tetragonal CaRhSi [P4/nmm, tetragonal]
functional: r2SCAN
bulk modulus: 77 GPa

rhombohedral Ag₂CuY₄Zn [R3̄m, rhombohedral]
functional: r2SCAN
bulk modulus: 71 GPa

orthorhombic CoGa₂Zr [Cmcm, orthorhombic]
functional: r2SCAN
bulk modulus: 149 GPa

rhombohedral Ag₃IrSc₄ [R3̄m, rhombohedral]
functional: r2SCAN
bulk modulus: 105 GPa